| formula | space group | system | functional | result |
|---|---|---|---|---|
| Ta2WMo (110) | P4/mmm, No. 123 | 4.5 Å thick film | r²SCAN | surface energy 3.00 J/m² |
| Ti6CuAl5 | Cmmm, No. 65 | neutral point defect V(Ti) (next to 6 Al, 2 Cu and 4 Ti), calculated in a cell of 36 atoms | HISS | density of states within about 0.4 eV of the Fermi level 0.540 states/eV per atom |